Calculations on the Ba$_2$CaCu$_2$ZnO$_6$(1 0 1) surface in P4/mmm (t$_{film}$ = 7.3 Å) with DFT-HSE06 yield a N(E) within ~0.2 eV of E$_F$ of 0.231 states/eV per atom.
With DFT-PBEsol, we obtain for the (110) surface of Heusler TiCo2Al in Fm-3m (6.1 Å film) a N(E) within ~0.2 eV of E$_F$ of 0.741 states/eV per atom and a largest local spin magnetic moment μ$_{spin}$ of 0.000 μB.
Calculations on the (001) surface of HfAuIn in Cmcm (6.8 Å film) with rev-vdW-DF2 yield a N(E) within ~0.2 eV of E$_F$ of 0.662 states/eV per atom.
With DFT-PBEsol, we obtain for the intermetallic Ta$_3$Mo(1 0 0) surface in I4/mmm (t$_{film}$ = 6.9 Å) (remark: doubtful) a N(E) within ~0.2 eV of E$_F$ of 1.124 states/eV per atom.
Calculations on a (1 0 0)-oriented surface of tin arsenide (SnAs) in I4mm (t$_{film}$ = 4.0 Å) with DFT-PBEsol yield a N(E) within ~0.2 eV of E$_F$ of 0.742 states/eV per atom.
With r²SCAN+SOC, we obtain for the intermetallic Pt$_7$Ag$_6$(10-11) surface in R-3m (t$_{film}$ = 4.5 Å) a N(E) within ~0.2 eV of E$_F$ of 0.808 states/eV per atom.
With DFT-PBEsol, we obtain for intermetallic V$_4$MoMn$_5$ in P4/mmm a N(E) within ~0.2 eV of E$_F$ of 0.513 states/eV per atom, a modulus of rigidity (Hill average) of 117.8 GPa, an E$_{Hill}$ of 308.3 GPa, a C11 of 490.2 GPa, a C12 of 141.0 GPa and a C13 of 168.9 GPa.
With GAM, we obtain for a (11-20)-oriented surface of yttrium nitride (Y$_3$N$_2$) in R-3m (t$_{film}$ = 6.9 Å) a N(E) within ~0.2 eV of E$_F$ of 0.711 states/eV per atom.
With DFT-HSE06, we obtain for the intermetallic HfTiCu$_3$(1 0 0) surface in P4/nmm (t$_{film}$ = 7.9 Å) a N(E) within ~0.2 eV of E$_F$ of 0.391 states/eV per atom.
With SCAN+rVV10, we obtain for the (001) surface of Ca2LaIr in Pnma (9.8 Å film) a N(E) within ~0.2 eV of E$_F$ of 0.723 states/eV per atom.
With DFT-r2SCAN, we obtain for the La$_3$GeS$_2$(0 1 0) surface in Immm (t$_{film}$ = 8.9 Å) a N(E) within ~0.2 eV of E$_F$ of 0.361 states/eV per atom.
Calculations on intermetallic PdNiIn$_3$ in P-3m1 with DFT-r2SCAN yield a N(E) within ~0.2 eV of E$_F$ of 0.303 states/eV per atom.
With DFT-HSE06, we obtain for a (1 0 0)-oriented surface of calcium lanthanum selenide (Ca$_4$LaSe$_5$) in I4/mmm (t$_{film}$ = 8.3 Å) (remark: doubtful) a N(E) within ~0.2 eV of E$_F$ of 0.248 states/eV per atom.
Calculations on the (010) surface of WSi2C3 in Imm2 (4.8 Å film) with DFT-HSE06 yield a N(E) within ~0.2 eV of E$_F$ of 0.098 states/eV per atom.
Calculations on a (1 0 0)-oriented surface of calcium copper arsenide (CaCu$_2$As$_2$) in P4/nmm (t$_{film}$ = 8.2 Å) with r²SCAN-L yield a N(E) within ~0.2 eV of E$_F$ of 0.525 states/eV per atom.
Calculations on the intermetallic TiRuAgAl(1 0 0) surface in I-4m2 (t$_{film}$ = 5.6 Å) with DFT-r2SCAN yield a N(E) within ~0.2 eV of E$_F$ of 0.717 states/eV per atom.
With DFT (LDA), we obtain for the (110) surface of Sn in Pa-3 (6.4 Å film) (remark: doubtful) a N(E) within ~0.2 eV of E$_F$ of 0.484 states/eV per atom.
With DFT-r2SCAN, we obtain for MgCe in Pm-3m a N(E) within ~0.2 eV of E$_F$ of 3.327 states/eV per atom and a mean Fermi speed of 0.960 10⁵ m/s.
Calculations on the Mn(0 1 0) surface in Cmcm (t$_{film}$ = 13.7 Å) with DFT-HSE06 yield a N(E) within ~0.2 eV of E$_F$ of 0.718 states/eV per atom.
Calculations on the YB$_2$C(0 1 0) surface in Pbam (t$_{film}$ = 10.2 Å) with optB86b-vdW yield a N(E) within ~0.2 eV of E$_F$ of 0.273 states/eV per atom.
With DFT-PBEsol, we obtain for the intermetallic RhPtNi$_2$(1 0 0) surface in I-4m2 (t$_{film}$ = 7.3 Å) a N(E) within ~0.2 eV of E$_F$ of 1.875 states/eV per atom, a DOS spin polarization near E$_F$ of -19.23 % and a largest local spin magnetic moment μ$_{spin}$ of 0.560 μB.
With DFT-r2SCAN, we obtain for a (11-20)-oriented surface of hafnium nitride (Hf$_2$N) in P-3m1 (t$_{film}$ = 14.4 Å) a N(E) within ~0.2 eV of E$_F$ of 0.613 states/eV per atom.
Calculations on the (001) surface of CaMg2Cu2 in C2/m (10.0 Å film) with DFT-r2SCAN yield a N(E) within ~0.2 eV of E$_F$ of 0.433 states/eV per atom.
With BEEF-vdW, we obtain for the (110) surface of Nb5Mo4 in I4/mmm (20.4 Å film) a N(E) within ~0.2 eV of E$_F$ of 0.808 states/eV per atom.
Calculations on zirconium telluride (ZrTe$_2$) in R-3m with r²SCAN+D3(BJ)-ATM+SOC yield a N(E) within ~0.2 eV of E$_F$ of 0.240 states/eV per atom and a mean Fermi speed of 4.434 10⁵ m/s.
With DFT-PBEsol, we obtain for the intermetallic CoPt$_2$Ni(10-10) surface in R-3m (t$_{film}$ = 7.7 Å) a N(E) within ~0.2 eV of E$_F$ of 1.316 states/eV per atom, a DOS spin polarization near E$_F$ of -59.01 % and a largest local spin magnetic moment μ$_{spin}$ of 2.038 μB.
With DFT-HSE06, we obtain for intermetallic La$_3$Zn$_2$Al in P4/mmm a N(E) within ~0.2 eV of E$_F$ of 0.876 states/eV per atom.
With DFT-r2SCAN, we obtain for yttrium palladium boride (Y$_2$Pd$_6$B) in R-3m a N(E) within ~0.2 eV of E$_F$ of 0.391 states/eV per atom.
With DFT-HSE06, we obtain for the (110) surface of Au3Ag2 in I4/mmm (6.1 Å film) (remark: doubtful) a N(E) within ~0.2 eV of E$_F$ of 0.244 states/eV per atom.
With TASK, we obtain for the intermetallic Mg$_3$AgCu$_2$(1 1 0) surface in P4/mmm (t$_{film}$ = 4.4 Å) (remark: doubtful) a N(E) within ~0.2 eV of E$_F$ of 0.442 states/eV per atom.
Calculations on a (0 1 0)-oriented surface of yttrium tungsten oxide (YWO$_4$) in C2/c (t$_{film}$ = 5.5 Å) with DFT (LDA) (remark: doubtful: the cell's symmetry or starting geometry may have kept it from a lower structure) yield a N(E) within ~0.2 eV of E$_F$ of 0.784 states/eV per atom.
With DFT (LDA), we obtain for the (100) surface of Y2Sb in P4/nmm (11.0 Å film) a N(E) within ~0.2 eV of E$_F$ of 1.142 states/eV per atom.